Simulation summary

At the G0W0@ωB97X-D3(BJ)//ωB97X-D3(BJ) level, gaseous FeBr2 (name: iron dibromide) (remark: not checked against measurements) shows an IE of occupied level 7, numbered from the top with degenerate levels merged of 12.2 eV, an IE of occupied level 8, numbered from the top with degenerate levels merged of 13.1 eV, an IE of occupied level 9, numbered from the top with degenerate levels merged of 13.2 eV, an IE of occupied level 10, numbered from the top with degenerate levels merged of 14.3 eV, an IE of occupied level 11, numbered from the top with degenerate levels merged of 14.9 eV and an IE of occupied level 12, numbered from the top with degenerate levels merged of 15.2 eV. At the G0W0@ωB97X-D3(BJ)//ωB97X-D3(BJ) level, gaseous Nb(NMe2)5 (name: pentakis(dimethylamido)niobium) (remark: not checked against measurements) shows an IE of occupied level 7, numbered from the top with degenerate levels merged of 11.4 eV, an IE of occupied level 8, numbered from the top with degenerate levels merged of 12.0 eV, an IE of occupied level 9, numbered from the top with degenerate levels merged of 12.4 eV, an IE of occupied level 10, numbered from the top with degenerate levels merged of 12.9 eV, an IE of occupied level 11, numbered from the top with degenerate levels merged of 13.2 eV and an IE of occupied level 12, numbered from the top with degenerate levels merged of 13.6 eV. According to G0W0@ωB97X-D3(BJ)//ωB97X-D3(BJ), gaseous Mo(CO)5(OH2) (name: aquapentacarbonylmolybdenum) (remark: not checked against measurements) has an IE of occupied level 7, numbered from the top with degenerate levels merged of 15.5 eV, an IE of occupied level 8, numbered from the top with degenerate levels merged of 15.9 eV, an IE of occupied level 9, numbered from the top with degenerate levels merged of 16.7 eV, an IE of occupied level 10, numbered from the top with degenerate levels merged of 17.8 eV, an IE of occupied level 11, numbered from the top with degenerate levels merged of 18.5 eV and an IE of occupied level 12, numbered from the top with degenerate levels merged of 18.9 eV. According to G0W0@ωB97X-D3(BJ)//ωB97X-D3(BJ), gaseous Mo(C2H4) (name: (ethylene)molybdenum) (remark: not checked against measurements) has an IE of occupied level 7, numbered from the top with degenerate levels merged of 13.6 eV, an IE of occupied level 8, numbered from the top with degenerate levels merged of 14.8 eV, an IE of occupied level 9, numbered from the top with degenerate levels merged of 18.5 eV and an IE of occupied level 10, numbered from the top with degenerate levels merged of 22.7 eV.